Calculated properties

Crystal; Space group; Case; Functional; Remark; Result
ferroelectric orthorhombic HfO2; -; Sr_{Hf} center, charge -1, spin 1/2, about C1 symmetry, nucleus: O with 1 O at 2.07 Å, 2 Hf at 2.08 Å and 1 Sr at 2.33 Å, with the most spin; r2SCAN on HSE06 geometries; "this charge is never the stable one; the electron may be partly the host's own; in a test radical the isotropic part was over 25% off the all-electron value"; "¹⁷O hyperfine coupling (Axx + Ayy + Azz)/3 -84.4 MHz; ¹⁷O anisotropic HFCC A_aniso (A∥ = A_iso + 2A_aniso) -91.4 MHz"
cubic Y2O3; -; Ge_{Y}–H_{i} complex, charge +1, spin 1/2, on the Y site with 6 O at a mean 2.28 Å, about C1 symmetry, nucleus: O with 1 Ge at 1.81 Å and 3 Y at 2.33 to 2.53 Å, 1.81 Å from the atom with the most spin; DD-PBE0 on HSE06 geometries; this charge is never the stable one; "¹⁷O hyperfine coupling (Axx + Ayy + Azz)/3 -31.4 MHz; ¹⁷O anisotropic HFCC A_aniso (A∥ = A_iso + 2A_aniso) -11.2 MHz; electric quadrupole interaction constant eQV_zz/h of O-17 -5.80 MHz; Voronoi atomic spin population ρ 0.065 electrons"
alpha-quartz GeO2; P3121; Hf_{Ge}–H_{i} complex, charge 0, spin 1/2, about C1 symmetry, nucleus: O with 2 Ge at 1.73 to 1.78 Å, 1.78 Å from the atom with the most spin; DD-PBE0 on HSE06 geometries; this charge is never the stable one; "¹⁷O hyperfine coupling (Axx + Ayy + Azz)/3 -37.6 MHz; ¹⁷O anisotropic HFCC A_aniso (A∥ = A_iso + 2A_aniso) -4.04 MHz; electric quadrupole interaction constant eQV_zz/h of O-17 -7.89 MHz; Voronoi atomic spin population ρ 0.025 electrons"
α-quartz SiO2; P3221; N_{O}–Li_{i} complex, charge +1, spin 1/2, about C1 symmetry, nucleus: O with 2 Si at 1.59 to 1.62 Å, 2.71 Å from the atom with the most spin; PBEsol on HSE06 geometries; -; "¹⁷O hyperfine coupling (Axx + Ayy + Azz)/3 -3.78 MHz; ¹⁷O anisotropic HFCC A_aniso (A∥ = A_iso + 2A_aniso) -5.50 MHz; electric quadrupole interaction constant eQV_zz/h of O-17 -4.76 MHz; Voronoi atomic spin population ρ 0.032 electrons"
alpha-Al2O3; R-3c; Ga_{Al}–Va_{O} complex, charge -1, spin 1/2, about C1 symmetry, nucleus: O with 3 Al at 1.75 to 1.85 Å, 2.56 Å from the atom with the most spin; r2SCAN on HSE06 geometries; in a test radical the isotropic part was over 25% off the all-electron value; "¹⁷O hyperfine coupling (Axx + Ayy + Azz)/3 -103 MHz; ¹⁷O anisotropic HFCC A_aniso (A∥ = A_iso + 2A_aniso) -11.7 MHz"
ZrHfO4; Pc; Ga_{Hf}–Y_{Zr} complex, polar orthorhombic phase, Hf and Zr in alternate (001) planes, charge -1, spin 1/2, about C1 symmetry, nucleus: O with 1 Ga at 2.00 Å, 1 Hf at 2.29 Å and 1 Y at 2.42 Å, with the most spin; DFT-HSE06; this charge is never the stable one; "¹⁷O hyperfine coupling (Axx + Ayy + Azz)/3 -50.7 MHz; ¹⁷O anisotropic HFCC A_aniso (A∥ = A_iso + 2A_aniso) -122 MHz; electric quadrupole interaction constant eQV_zz/h of O-17 -13.1 MHz; electric field gradient asymmetry parameter 0.39; Voronoi atomic spin population ρ 0.809 electrons; l = 0 projected spin population in the atom's PAW sphere 0.012 electrons"
rock salt MgO; -; Tc_{Mg} center, charge +3, spin 1, about D4h symmetry, nucleus: O with 6 Mg at 2.04 to 2.14 Å, 4.67 Å from the atom with the most spin, mean of 8 alike; PBEsol on HSE06 geometries; -; "¹⁷O hyperfine coupling (Axx + Ayy + Azz)/3 -0.22 MHz; ¹⁷O anisotropic HFCC A_aniso (A∥ = A_iso + 2A_aniso) -0.23 MHz; electric quadrupole interaction constant eQV_zz/h of O-17 -0.29 MHz; Voronoi atomic spin population ρ 0.002 electrons"
tetragonal HfSiO4; I41/amd; Al_{Si}–N_{O} complex, charge +1, spin 1/2, about C1 symmetry, nucleus: O with 1 N at 1.43 Å, 1 Si at 1.75 Å and 2 Hf at 2.42 to 2.43 Å, 1.43 Å from the atom with the most spin; r2SCAN on HSE06 geometries; "this charge is never the stable one; in a test radical the isotropic part was over 25% off the all-electron value"; "¹⁷O hyperfine coupling (Axx + Ayy + Azz)/3 -20.3 MHz; ¹⁷O anisotropic HFCC A_aniso (A∥ = A_iso + 2A_aniso) -10.8 MHz"
monoclinic Ga2O3; -; Fe_{Ga}–Mg_{Ga} complex, charge -1, spin 5/2, on the Ga site with 6 O at a mean 2.00 Å and the Ga site with 6 O at a mean 2.00 Å, about C1 symmetry, nucleus: O with 2 Ga at 1.83 to 1.93 Å and 1 Fe at 1.99 Å, 1.99 Å from the atom with the most spin; DD-PBE0 on HSE06 geometries; -; "¹⁷O hyperfine coupling (Axx + Ayy + Azz)/3 -13.0 MHz; ¹⁷O anisotropic HFCC A_aniso (A∥ = A_iso + 2A_aniso) -2.49 MHz; electric quadrupole interaction constant eQV_zz/h of O-17 4.39 MHz; Voronoi atomic spin population ρ 0.115 electrons"
monoclinic ZrO2; P21/c; Hf on Zr's site next to Ti on Zr's site, charge -2, spin 1, about C1 symmetry, nucleus: O with 2 Zr at 2.11 to 2.23 Å, 1 Hf at 2.15 Å and 1 Ti at 2.25 Å, 2.25 Å from the atom with the most spin; PBEsol on HSE06 geometries; -; "¹⁷O hyperfine coupling (Axx + Ayy + Azz)/3 1.56 MHz; ¹⁷O anisotropic HFCC A_aniso (A∥ = A_iso + 2A_aniso) -1.59 MHz; electric quadrupole interaction constant eQV_zz/h of O-17 0.45 MHz; Voronoi atomic spin population ρ 0.038 electrons"
wurtzite ZnO; P63mc; S on O's site next to a vacancy of Zn, charge -1, spin 1/2, about Cs symmetry, nucleus: O with 3 Zn at 1.89 to 1.90 Å, 3.01 Å from the atom with the most spin, mean of 2 alike; r2SCAN on HSE06 geometries; "this charge is never the stable one; in a test radical the isotropic part was over 25% off the all-electron value"; "¹⁷O hyperfine coupling (Axx + Ayy + Azz)/3 -23.4 MHz; ¹⁷O anisotropic HFCC A_aniso (A∥ = A_iso + 2A_aniso) -17.1 MHz"
rutile SnO2; P42/mnm; Zn on Sn's site next to interstitial H, charge 0, spin 1/2, about C1 symmetry, nucleus: O with 2 Sn at 2.15 to 2.16 Å and 1 Zn at 2.35 Å, with the most spin; PBEsol on HSE06 geometries; -; "¹⁷O hyperfine coupling (Axx + Ayy + Azz)/3 -20.3 MHz; ¹⁷O anisotropic HFCC A_aniso (A∥ = A_iso + 2A_aniso) -78.7 MHz; electric quadrupole interaction constant eQV_zz/h of O-17 -5.37 MHz; Voronoi atomic spin population ρ 0.554 electrons"
bixbyite In2O3; -; Si_{In}–Zn_{In} complex, charge +1, spin 1/2, on the In site with 6 O at a mean 2.19 Å and the In site with 6 O at a mean 2.19 Å, about C1 symmetry, nucleus: O with 3 In at 2.12 to 2.20 Å and 1 O at 2.23 Å, with the most spin; r2SCAN on HSE06 geometries; "a lower, rearranged state exists; in a test radical the isotropic part was over 25% off the all-electron value"; "¹⁷O hyperfine coupling (Axx + Ayy + Azz)/3 -92.9 MHz; ¹⁷O anisotropic HFCC A_aniso (A∥ = A_iso + 2A_aniso) -85.1 MHz"
anatase TiO2; I41/amd; N_{O}–N_{O} complex, charge +1, spin 1/2, about Cs symmetry, nucleus: O with 3 Ti at 1.84 to 1.95 Å, 2.63 Å from the atom with the most spin; r2SCAN on HSE06 geometries; "this charge is never the stable one; in a test radical the isotropic part was over 25% off the all-electron value"; "¹⁷O hyperfine coupling (Axx + Ayy + Azz)/3 -0.63 MHz; ¹⁷O anisotropic HFCC A_aniso (A∥ = A_iso + 2A_aniso) -1.32 MHz"
hexagonal La2O3; P-3m1; Zr on La's site next to a vacancy of O, charge 0, spin 1/2, on the O site with 4 La at a mean 2.39 Å, about Cs symmetry, nucleus: O with 1 Zr at 2.06 Å and 3 La at 2.37 to 2.46 Å, 2.06 Å from the atom with the most spin, mean of 2 alike; PBEsol on HSE06 geometries; this charge is never the stable one; "¹⁷O hyperfine coupling (Axx + Ayy + Azz)/3 -0.03 MHz; ¹⁷O anisotropic HFCC A_aniso (A∥ = A_iso + 2A_aniso) -3.39 MHz; Voronoi atomic spin population ρ 0.049 electrons"